First-principles data

Ag2NiTeO6 (P-1) by r2SCAN+U => mean Bader atomic volume of silver 15.0 Å³, mean Bader atomic volume of nickel 9.5 Å³, mean Bader atomic volume of tellurium 8.7 Å³, mean Bader atomic volume of oxygen 11.9 Å³